{"compound": "In₄CuZr₅", "space_group": "P4/mmm", "method": "r2SCAN meta-GGA", "interband ε_2 at 0.5 eV": 66, "interband ε_2 at 0.75 eV": 47, "interband ε_2 at 1 eV": 34, "interband ε_2 at 1.25 eV": 23, "interband ε_2 at 1.5 eV": 17, "interband ε_2 at 2 eV": 16}
{"compound": "Ru₄TaHf₃", "space_group": "P4/mmm", "method": "r2SCAN meta-GGA", "bulk elastic modulus [GPa]": 222}